First-principles data

optB88-vdW//rev-vdW-DF2 gives H(ads) on NiSi(111) with mixed Ni–Si termination and 2.6 Si(ads) per nm² already present (slab cell with a surface area of 1.16 nm²) (remark: the same calculation in rev-vdW-DF2 missed its lab check on clean surfaces) an E_form (ref. H₂(g)) of -0.35 eV and a shift in adsorption energy vs. the clean surface (positive if weaker) of 0.26 eV.
detailed balance with unit sticking on RPBE//rev-vdW-DF2 predicts that CH₂CO/Rh(111) (remark: the same calculation in rev-vdW-DF2 missed its lab check on binding energies) has a log10 k_des (s⁻¹) at 200 °C of 9.9, a log10 k_des (s⁻¹) at 300 °C of 11.2 and a log10 k_des (s⁻¹) at 400 °C of 12.1.